1. rhombohedral Be1 Br3 Cs1 (R3m, #160), neutral Cu interstitial, 35-atom cell, from the pure elements: r2SCAN meta-GGA (remark: doubtful: it includes the strain energy of another functional's geometry) formation energy 2.73 eV
2. cubic Al1 Rh1 Ru1 Si1 (F-43m, #216), (110)-oriented surface, 4.2 Å film: DFT-LDA WF 5.11 eV
3. tetragonal Se4 Ti5 (I4/m, #87), substitutional Ni on the Ti site (12-fold site), 1 in 15: MACE-MPA-0 (machine-learned potential) substitutional energy 0.91 eV
4. tetragonal B1 Ca1 Ru1 (P4/nmm, #129), (101)-oriented surface, 10.6 Å film: HSE06 hybrid DFT calculated bandgap 0.00 eV
5. monoclinic Hf4 Pt1 S10 (C2/m, #12): rVV10 (remark: doubtful) average electron effective mass 0.99 mₑ
6. Ti12AgIn3 (P4/mmm): r²SCAN+D3(BJ) density of states within about 0.4 eV of the Fermi energy 1.213 states/eV per atom
7. monoclinic Cu1 Ni3 Sb1 Sn2 (Cm, #8), neutral Cu monovacancy, 35-atom cell: DFT (PBEsol) density of states within about 0.4 eV of the Fermi energy 0.483 states/eV per atom
8. alpha-Li$_{2}$O, substitutional Ir on the Li site, 1 in 32: SCAN cell spin magnetic moment 2 μB, largest atomic spin magnetic moment 1.404 μB